First-principles data

When hole transport in ZnInGaO4 (#160) is calculated with HSE06 + spin-orbit coupling, the 300 K Seebeck coefficient when doped to 1e+18 carriers per cubic centimeter is 679 μV K⁻¹, the 300 K Seebeck coefficient when doped to 1e+19 carriers per cubic centimeter is 481 μV K⁻¹, the 300 K Seebeck coefficient when doped to 1e+20 carriers per cubic centimeter is 285 μV K⁻¹ and the 300 K Seebeck coefficient when doped to 1e+21 carriers per cubic centimeter is 99 μV K⁻¹.